{"compound": "A15 Fe", "space_group": "Pm-3n", "system": "+1.2% biaxial strain in the (001) plane", "method": "MACE-MPA-0 (machine-learned potential)", "remark": "without LO-TO splitting", "ω_max(Γ) [cm-1]": 267}
{"compound": "Cu2CdHfSe2Te2", "space_group": "Fmm2", "system": "+1% biaxial strain in the (001) plane", "method": "r²SCAN", "remark": "without LO-TO splitting", "ω_max(Γ) [cm-1]": 227}